First-principles data

[MGGAC] YInSc2Al2N6 (space group Cm), +4.5% shear strain between [001] and [010]: calculated smallest direct gap = 2.185 eV
[PBE0+SOC] cesium barium fluoride CsBaF3 (space group R3c): calculated smallest direct gap = 8.246 eV, shear modulus (Hill average) = 11.66 GPa, Young's modulus (Hill average) = 30.99 GPa, elastic constant C11 = 53.56 GPa, elastic constant C12 = 29.02 GPa, elastic constant C13 = 22.58 GPa